{"formula": "amorphous indium zinc oxide (In:Zn = 1:1 in atomic ratio) with interstitial chlorine", "case": "at a site where it rests at charge -1 as a chloride ion, with Cl bonded to In at 2.59 Å, Zn at 2.73 Å, Zn at 2.74 Å, In at 2.85 Å, Fermi level at the conduction band minimum, against ½Cl2", "xc": "HISS", "remark": "a learned potential made the glass; not checked against measurements; one site in one model", "formation energy (charge -1) [eV]": -1.16}
{"formula": "CH3NHCH2 adsorbed on Rh(111)", "xc": "optB88-vdW//rev-vdW-DF2", "remark": "the same calculation in rev-vdW-DF2 missed its lab check", "formation energy (against CH4(g), NH3(g) and H2(g)) [eV]": 0.83}
{"formula": "V_Ru on hcp Ru(10-12)", "case": "in a larger cell of 128 sites, ideal cut, lowest-energy termination", "xc": "RPBE", "remark": "not checked against measurements", "formation energy (against the bulk) [eV]": 0.70}
{"formula": "AlCl2/Ir(111)", "xc": "rev-vdW-DF2", "remark": "this method missed its lab check", "formation energy (against Al(s), HCl(g) and H2(g)) [eV]": -4.17}
{"formula": "Mo(cyclo[CCHCHCHCHCH])(CO)3 adsorbed on Mo(110) precovered with 11.4 O per nm²", "case": "1.75 nm² cell", "xc": "optB88-vdW//rev-vdW-DF2", "remark": "the same calculation in rev-vdW-DF2 missed its lab check on clean surfaces; the layer has a lower arrangement that the search missed", "formation energy (against Mo(s), CH4(g), H2O(g) and H2(g)) [eV]": 10.96, "change in adsorption energy from the clean surface (positive if weaker) [eV]": 3.58}
{"formula": "one excess H2O in molecular or dissociated (2 OH) form in a-InGaZnO (In/Ga/Zn = 2/1/3)", "case": "at a site beside a void where it rests at charge 0 as two hydroxyls, with O bonded to Zn at 2.01 Å, In at 2.18 Å, In at 2.30 Å, and O bonded to Zn at 1.92 Å, In at 2.13 Å, Fermi level at the conduction band minimum, against water vapour", "xc": "r2SCAN meta-GGA", "remark": "a learned potential made the glass; not checked against measurements, and a related check on crystals missed; without dispersion; one site in one model", "formation energy (charge 0) [eV]": -1.07}
{"formula": "interstitial O in amorphous In-Ga-Zn-O with an In:Ga:Zn atomic ratio of 2:1:1", "case": "at a site where it rests at charge 0 as a peroxide ion, with O bonded to Zn at 2.09 Å, Zn at 2.13 Å, In at 2.36 Å, and O bonded to Ga at 1.95 Å, Zn at 2.08 Å, In at 2.36 Å, Fermi level at the conduction band minimum, against ½O2", "xc": "r2SCAN meta-GGA", "remark": "a learned potential made the glass; not checked against measurements, and a related check on crystals missed; one site in one model; includes a lasting rearrangement of the glass", "formation energy (charge -2) [eV]": -0.76}
{"formula": "extra H2O (molecular or dissociated to form two hydroxyls) in amorphous InGaZnO4", "case": "at a site beside a void where it rests at charge 0 as two hydroxyls, with O bonded to In at 2.15 Å, In at 2.25 Å, Ga at 2.27 Å, and O bonded to Zn at 2.05 Å, Zn at 2.12 Å, In at 2.38 Å, Fermi level at the conduction band minimum, against water vapour", "xc": "DD-PBE0", "remark": "a learned potential made the glass; not checked against measurements, and a related check on crystals missed; without dispersion; one site in one model", "formation energy (charge 0) [eV]": -0.34}
{"formula": "CH2CNCH2* on Ni/Si-terminated NiSi(111)", "xc": "optB88-vdW//rev-vdW-DF2", "remark": "the same calculation in rev-vdW-DF2 missed its lab check; the surface itself rearranges", "formation energy (against CH4(g), NH3(g) and H2(g)) [eV]": 2.98}
{"formula": "amorphous indium gallium oxide (In:Ga = 1:1 in atomic ratio) with interstitial hydrogen", "case": "averaged over sites, E_F = CBM, ½H2 reference", "xc": "r2SCAN meta-GGA", "remark": "a learned potential made the glass; not checked against measurements; some of its traps are shallow in r2SCAN, and may ionise in a larger cell", "formation energy (charge -1) [eV]": 0.94}
{"formula": "cyclo[CCHCHCHCHCH] adsorbed on Si-terminated C54-TiSi2(111) precovered with 18.4 Si per nm²", "case": "simulation cell of 1.36 nm² in the surface plane", "xc": "RPBE//rev-vdW-DF2", "remark": "the same calculation in rev-vdW-DF2 missed its lab check on clean surfaces; the surface itself rearranges; the layer rearranges into a lower form than its reference; an adsorbed state may be short-lived; the layer is metastable", "formation energy (against CH4(g) and H2(g)) [eV]": 6.81, "change in adsorption energy from the clean surface (positive if weaker) [eV]": -0.87}
{"formula": "N on O's site in amorphous In-Ga oxide (In:Ga = 2:1)", "case": "at an O site originally bonded to Ga at 1.87 Å, Ga at 1.89 Å, In at 2.41 Å, In at 2.47 Å, Fermi level at the conduction band minimum, against ½N2 and ½O2", "xc": "HSE06 hybrid DFT", "remark": "a learned potential made the glass; not checked against measurements, and a related check on crystals missed; a single hole may be bound too weakly; one site in one model; a lower form of another sort isn't counted", "formation energy (charge 0) [eV]": 4.71}